{"compound": "amorphous InGaZnO4", "system": "H atom (neighbours Ga at 1.77 Å (which has 3 O), In at 1.84 Å (5 O), In at 2.44 Å (5 O); nearest O at 2.32 and 2.41 Å) at an O vacancy holding one H (charge 0; as H on metal; the missing O was bonded to 3 In and 1 Ga; nearest metals Ga at 1.7 Å, In at 2.0 Å, In at 2.3 Å, In at 2.5 Å and Ga at 3.4 Å)", "method": "HSE06 on r²SCAN geometries", "remark": "a learned potential made the glass; this form is never the stable one in HSE06", "net s spin on the atom (in its PAW sphere) [electrons]": 0.002}